Simulation summary

Ge4Se3S in P-1, In on Ge's site, an ordered alloy, on the 2i site with 1 S + 2 Se neighbours at a mean 2.53 Å
functional: r2SCAN+rVV10
nearest-neighbour In–S distance, charge state 0: 2.66 Å
distance of the In atom from the lattice site, charge 0: 0.22 Å
nearest-neighbour In–S distance, charge state -1: 2.77 Å
distance of the In atom from the lattice site, charge -1: 0.36 Å